Computed values

Compound, Symmetry, Method, Result
Sr2Au8Bi, "C2/m, no. 12", DFT (r2SCAN), Fermi-level DOS including spin-orbit effects 0.31 per eV per atom
Ta3V3Rh2, "Pmm2, no. 25", DFT (r2SCAN), Fermi-level DOS including spin-orbit effects 0.53 per eV per atom; cohesive energy with SOC 6.17 eV/atom